DFT results

Hf5N4 (space group R-3m, no. 166) by r2SCAN => E_form -1.7 eV/atom
HfCoSn (space group P-62c, no. 190), NM calculation by r2SCAN => E_form -0.4 eV/atom
Ag2Mo2O7 (space group P-1, no. 2) by r2SCAN => E_form -1.6 eV/atom
LiNiNbO4 (space group P4_322, no. 95) by HSE06 => E_form -2.3 eV/atom
Na7Ti16O32 (space group I-42m, no. 121) by r2SCAN => E_form -3.0 eV/atom
Sc3SiTe2 (space group C2/m, no. 12) by r2SCAN+rVV10 => E_form -1.2 eV/atom
Ti2WPd (space group P4/mmm, no. 123) by r2SCAN => E_form -0.4 eV/atom
SrPd2Al5 (space group Immm) by r2SCAN => E_form -0.7 eV/atom
Sr4Ca11CdO16 (space group I4/mmm, no. 139) by r2SCAN0 => E_form -3.0 eV/atom
KMnF4 (space group P2_1/c, no. 14) by r2SCAN => E_form -3.0 eV/atom
ScZr3 (space group Pm-3m, no. 221), NM calculation by r2SCAN => E_form 0.1 eV/atom
Ta2PdSe4S2 (space group C2/m) by r2SCAN+rVV10 => E_form -0.9 eV/atom
Nd2ZnPtO6 (space group P2_1/c, no. 14) by HSE06 => E_form -2.3 eV/atom
RbKTeO3 (space group P-3) by r2SCAN => E_form -1.6 eV/atom
KS2O3 (space group Cc, no. 9) by r2SCAN+rVV10 => E_form -1.5 eV/atom; vs measured: formation enthalpy = -1766 kJ/mol for K2S4O6 (monoclinic)
ordered HgTe0.8S0.2 (space group R3m, no. 160) by r2SCAN => E_form -0.2 eV/atom